{"compound": "FeGaNi2", "space_group": "P4/mmm, tetragonal", "method": "PET-OMat-S (machine-learned potential)", "enthalpy of formation [eV per atom]": -0.19}
{"compound": "NiSb2U", "space_group": "P4/nmm, tetragonal", "method": "DFT-PBEsol", "remark": "not the ground state", "enthalpy of formation [eV per atom]": -0.31}
{"compound": "MnCu5P", "space_group": "P4/mmm", "method": "DFT-r2SCAN", "remark": "doubtful: it includes the strain energy of another functional's geometry", "enthalpy of formation [eV per atom]": 0.01}
{"compound": "CoMn7", "space_group": "R-3m, rhombohedral", "method": "DFT-PBEsol", "enthalpy of formation [eV per atom]": 0.08}
{"compound": "Ag5Ni4", "space_group": "I4/mmm, tetragonal", "method": "r2SCAN+rVV10", "enthalpy of formation [eV per atom]": 0.24}
{"compound": "Ag2Al4CuIr", "space_group": "P3m1, trigonal", "method": "r2SCAN-L", "enthalpy of formation [eV per atom]": -0.26}
{"compound": "GaMg2", "space_group": "P-62c, hexagonal", "method": "DFT-r2SCAN", "enthalpy of formation [eV per atom]": -0.15, "observed": "formation enthalpy -35.1 kJ/mol (referred to solid Mg and solid Ga)"}
{"compound": "Au2CdSiS2Se2", "space_group": "C2", "method": "DFT (LDA)", "remark": "doubtful: it includes the strain energy of another functional's geometry", "enthalpy of formation [eV per atom]": -0.25}
{"compound": "K2O4U", "space_group": "Cmmm, orthorhombic", "method": "DFT-HSE06", "enthalpy of formation [eV per atom]": -2.74, "observed": "K2O4U (I4/mmm): formation enthalpy -1921.3 kJ/mol (298 K)"}
{"compound": "NiAg3O6", "space_group": "Cmmm", "method": "DFT-HSE06", "remark": "doubtful: it includes the strain energy of another functional's geometry", "enthalpy of formation [eV per atom]": 0.22}
{"compound": "NbIr3Al2", "space_group": "P4/mmm", "method": "PET-MAD-S 1.6 (machine-learned potential)", "enthalpy of formation [eV per atom]": -0.92}
{"compound": "Mn8Sn", "space_group": "I4/mmm, tetragonal", "method": "DFT-PBEsol", "enthalpy of formation [eV per atom]": 0.04}
{"compound": "Cu3O12Si4Sr", "space_group": "Im-3, cubic", "method": "DFT-PBEsol", "enthalpy of formation [eV per atom]": -2.08}
{"compound": "GaBiTe2", "space_group": "R-3m", "method": "WC", "remark": "doubtful: it includes the strain energy of another functional's geometry", "enthalpy of formation [eV per atom]": -0.20}
{"compound": "BGaP2", "space_group": "R3m, rhombohedral", "method": "DFT-PBEsol", "enthalpy of formation [eV per atom]": -0.17}
{"compound": "CHfMn", "space_group": "P-62m, hexagonal", "method": "DFT-PBEsol", "enthalpy of formation [eV per atom]": -0.42}